Calculations on the gas-phase abstraction Mo((CH3)3CN)2(N(CH3)2)2 + CH3 → Mo(CH3C(CH2)(CH3)N)((CH3)3CN)(N(CH3)2)2 + CH4 with ωB97X-D3(BJ) (remark: a species has a lower, rearranged form) yield a Hirshfeld charge of Mo in the first product of 0.76 e.